According to OFR2, Pd2SeS (P42) has a density of states within about 0.4 eV of the Fermi level of 0.425 states/eV per atom. At the rVV10 level, a Ga atom occupying an In lattice site in Np2Pd2In (P4/mbm, no. 127) (1 out of 6) (remark: not the ground state; doubtful: the cells may be in different spin or electronic states, so their differences needn't come from the stated change) shows a density of states within about 0.4 eV of the Fermi level of 1.830 states/eV per atom, a spin polarisation near the Fermi level of 65.18 % and a net spin moment of the cell of 46.28 μB. At the PBEsol level, Ag substituting for In in Pd3In (Pm-3m) (1 in 8) shows a density of states within about 0.4 eV of the Fermi level of 0.809 states/eV per atom. At the PBEsol level, Hf substituting for Zr (site 1 of 3) in Zr6TiC7 (C2/m) (1 in 18) shows a density of states within about 0.4 eV of the Fermi level of 0.167 states/eV per atom.